First-principles data

Within DFT (PBEsol), orthorhombic antipolar HfO2 (space group No. 61, Pbca) containing gadolinium on 6.25% of its cation sites and charge-balancing oxygen vacancies on 1.56% of its O sites (in-plane cell vectors of the polar phase's (111) plane scaled by -3% biaxial strain, own orientation of lowest energy, one special quasi-random Hf30Gd2O63 cell) (remark: not checked against measurements) is found to have an energy relative to the polar Pca21 film of -11.6 meV per formula unit.

antipolar orthorhombic (Pbca) ZrO2 with Ga on 6.25% of the cation sites and compensating vacancies on 1.56% of the O sites (clamped to the polar phase's (111) plane at -1% biaxial strain, in its own lowest orientation, one quasi-random Zr30Ga2O63 cell) was studied in HSE06 on r2SCAN+rVV10 geometries (remark: not checked against measurements; the polar phase is strongly distorted), where its energy relative to the polar Pca21 film equals 11.8 meV per formula unit.

polar orthorhombic (Pca21) Hf0.5Zr0.5O2 with Sr on 3.12% of the cation sites and compensating vacancies on 1.56% of the O sites (in-plane cell vectors of the polar phase's (001) plane scaled by -2% biaxial strain, own orientation of lowest energy, one special quasi-random Zr16Hf15SrO63 cell) was studied in HSE06 on r2SCAN+rVV10 geometries (remark: not checked against measurements), where its energy relative to the polar Pca21 film equals -27.3 meV per formula unit.

polar orthorhombic (Pca21) HfO2 with Gd on 12.5% of the cation sites and compensating vacancies on 3.12% of the O sites (clamped to the polar phase's (111) plane at -2% biaxial strain, in its own lowest orientation, one quasi-random Hf28Gd4O62 cell) was studied in HSE06 on r2SCAN+rVV10 geometries (remark: not checked against measurements), where its energy relative to the polar Pca21 film equals -0.4 meV per formula unit.

orthorhombic antipolar Hf0.5Zr0.5O2 (space group No. 61, Pbca) containing barium on 6.25% of its cation sites and charge-balancing oxygen vacancies on 3.12% of its O sites (in-plane cell vectors of the polar phase's (001) plane scaled by 0% biaxial strain, own orientation of lowest energy, one special quasi-random Hf15Zr15Ba2O62 cell) was studied in DFT (PBEsol) (remark: not checked against measurements), where its energy relative to the polar Pca21 film equals -21.5 meV per formula unit.

polar orthorhombic (Pca21) HfO2 with Lu on 6.25% of the cation sites and compensating vacancies on 1.56% of the O sites (clamped to the polar phase's (001) plane at -2% biaxial strain, in its own lowest orientation, one quasi-random Hf30Lu2O63 cell) was studied in DFT (r2SCAN) (remark: not checked against measurements), where its energy relative to the polar Pca21 film equals -24.2 meV per formula unit.

Within DFT (PBEsol), orthorhombic antipolar ZrO2 (space group No. 61, Pbca) containing tin on 6.25% of its cation sites (in-plane cell vectors of the polar phase's (001) plane scaled by 0% biaxial strain, own orientation of lowest energy, one special quasi-random Zr30Sn2O64 cell) (remark: not checked against measurements) is found to have an energy relative to the polar Pca21 film of -8.8 meV per formula unit.

Within DFT (r2SCAN), orthorhombic antipolar Hf0.5Zr0.5O2 (space group No. 61, Pbca) containing scandium on 12.5% of its cation sites and charge-balancing oxygen vacancies on 3.12% of its O sites (in-plane cell vectors of the polar phase's (001) plane scaled by +2% biaxial strain, own orientation of lowest energy, one special quasi-random Hf14Zr14Sc4O62 cell) (remark: not checked against measurements) is found to have an energy relative to the polar Pca21 film of -13.3 meV per formula unit.

Within DFT (PBEsol), O-deficient orthorhombic Pca2_1 Hf0.5Zr0.5O2 with uncompensated vacancies on 1.56% of the O sites (in-plane cell vectors of the polar phase's (111) plane scaled by -2% biaxial strain, own orientation of lowest energy, one special quasi-random Hf16Zr16O63 cell) (remark: not checked against measurements) is found to have an energy relative to the polar Pca21 film of -0.3 meV per formula unit.

antipolar orthorhombic (Pbca) Hf0.5Zr0.5O2 with Sr on 6.25% of the cation sites and compensating vacancies on 3.12% of the O sites (clamped to the polar phase's (111) plane at -2% biaxial strain, in its own lowest orientation, one quasi-random Hf15Zr15Sr2O62 cell) was studied in DFT (r2SCAN) (remark: not checked against measurements), where its energy relative to the polar Pca21 film equals -27.2 meV per formula unit.

Within DFT (r2SCAN), calcium-doped Hf0.5Zr0.5O2, monoclinic P21/c polymorph, 6.25% cation-site substitution, 3.12% of O sites vacant as compensation (in-plane cell vectors of the polar phase's (001) plane scaled by 0% biaxial strain, own orientation of lowest energy, one special quasi-random Hf15Zr15Ca2O62 cell) (remark: not checked against measurements) is found to have an energy relative to the polar Pca21 film of -33.1 meV per formula unit.

Within HSE06 on r2SCAN+rVV10 geometries, polar orthorhombic (Pca21) Hf0.5Zr0.5O2 with La on 12.5% of the cation sites and compensating vacancies on 3.12% of the O sites (clamped to the polar phase's (001) plane at +2% biaxial strain, in its own lowest orientation, one quasi-random Hf14Zr14La4O62 cell) (remark: not checked against measurements; the polar phase is strongly distorted; the best-oriented polar phase is strongly distorted) is found to have an energy relative to the polar Pca21 film of -10.1 meV per formula unit.

antipolar orthorhombic (Pbca) ZrO2 with Ga on 12.5% of the cation sites and compensating vacancies on 3.12% of the O sites (clamped to the polar phase's (001) plane at 0% biaxial strain, in its own lowest orientation, one quasi-random Zr28Ga4O62 cell) was studied in DFT (r2SCAN) (remark: not checked against measurements; the polar phase is strongly distorted), where its energy relative to the polar Pca21 film equals 39.8 meV per formula unit.

monoclinic (P21/c) HfO2 with Sc on 6.25% of the cation sites and compensating vacancies on 1.56% of the O sites (clamped to the polar phase's (001) plane at +3% biaxial strain, in its own lowest orientation, one quasi-random Hf30Sc2O63 cell) was studied in DFT (r2SCAN) (remark: not checked against measurements), where its energy relative to the polar Pca21 film equals -125.4 meV per formula unit.

Within HSE06 on r2SCAN+rVV10 geometries, tetragonal HfO2:La,Nb (P42/nmc, 6.25% La and 6.25% Nb relative to all cations) (in-plane cell vectors of the polar phase's (001) plane scaled by -2% biaxial strain, own orientation of lowest energy, one special quasi-random Hf28La2Nb2O64 cell) (remark: the same calculation in r2SCAN+rVV10 missed its lab check; the tetragonal cell is distorted, and is tetragonal only on average) is found to have an energy relative to the polar Pca21 film of 2.0 meV per formula unit.

defective monoclinic ZrO2 (P21/c) containing non-charge-compensated O vacancies, 3.12% of O sites (clamping: polar-phase (001) plane at -2% biaxial strain, orientation: lowest in energy for this phase, cell: Zr32O62) was studied in DFT (PBEsol) (remark: not checked against measurements), where its energy relative to the polar Pca21 film equals -34.9 meV per formula unit.

polar orthorhombic (Pca21) ZrO2 with Y on 12.5% of the cation sites and compensating vacancies on 3.12% of the O sites (in-plane cell vectors of the polar phase's (001) plane scaled by -2% biaxial strain, own orientation of lowest energy, one special quasi-random Zr28Y4O62 cell) was studied in HSE06 on r2SCAN+rVV10 geometries (remark: not checked against measurements; a more distorted form of the stress-free polar phase is lower), where its energy relative to the polar Pca21 film equals -22.5 meV per formula unit.

La-doped, O-deficient tetragonal HfO2 (P42/nmc) with La on 6.25% of cation sites and compensating vacancies on 1.56% of O sites (in-plane cell vectors of the polar phase's (111) plane scaled by -2% biaxial strain, own orientation of lowest energy, one special quasi-random Hf30La2O63 cell) was studied in DFT (PBEsol) (remark: the same calculation in r2SCAN+rVV10 missed its lab check; the tetragonal cell is distorted, and is tetragonal only on average), where its energy relative to the polar Pca21 film equals 7.7 meV per formula unit.

antipolar o-Hf0.5Zr0.5O2 (Pbca) (in-plane cell vectors of the polar phase's (101) plane scaled by 0% biaxial strain, own orientation of lowest energy, one special quasi-random Hf16Zr16O64 cell) was studied in DFT (PBEsol) (remark: not checked against measurements), where its energy relative to the polar Pca21 film equals -12.9 meV per formula unit.

Within DFT (PBEsol), tetragonal (P42/nmc) Hf0.5Zr0.5O2 with Ba on 3.12% of the cation sites and compensating vacancies on 1.56% of the O sites (clamped to the polar phase's (001) plane at +2% biaxial strain, in its own lowest orientation, one quasi-random Zr16Hf15BaO63 cell) (remark: the same calculation in r2SCAN+rVV10 missed its lab check; the tetragonal cell is distorted, and is tetragonal only on average) is found to have an energy relative to the polar Pca21 film of 50.1 meV per formula unit.

Within DFT (PBEsol), tetragonal (P42/nmc) ZrO2 with uncompensated vacancies on 1.56% of the O sites (clamped to the polar phase's (111) plane at 0% biaxial strain, in its own lowest orientation, Zr32O63 cell) (remark: the same calculation in r2SCAN+rVV10 missed its lab check) is found to have an energy relative to the polar Pca21 film of 25.2 meV per formula unit.

Within HSE06 on r2SCAN+rVV10 geometries, polar orthorhombic (Pca21) Hf0.5Zr0.5O2 with Ti on 12.5% of the cation sites (in-plane cell vectors of the polar phase's (111) plane scaled by 0% biaxial strain, own orientation of lowest energy, one special quasi-random Hf14Zr14Ti4O64 cell) (remark: not checked against measurements) is found to have an energy relative to the polar Pca21 film of 0.0 meV per formula unit.

Within HSE06 on r2SCAN+rVV10 geometries, tetragonal ZrO2 (P42/nmc) doped with nitrogen on 3.12% of the anion sites, charge-balanced by oxygen vacancies on 1.56% of the O sites (clamping: polar-phase (111) plane at +2% biaxial strain, orientation: lowest in energy for this phase, cell: Zr32O61N2) (remark: the same calculation in r2SCAN+rVV10 missed its lab check; the tetragonal cell is distorted, and is tetragonal only on average) is found to have an energy relative to the polar Pca21 film of 4.1 meV per formula unit.

Within DFT (PBEsol), polar orthorhombic (Pca21) HfO2 with La on 12.5% of the cation sites and compensating vacancies on 3.12% of the O sites (in-plane cell vectors of the polar phase's (001) plane scaled by -2% biaxial strain, own orientation of lowest energy, one special quasi-random Hf28La4O62 cell) (remark: not checked against measurements; the polar phase is strongly distorted) is found to have an energy relative to the polar Pca21 film of -20.1 meV per formula unit.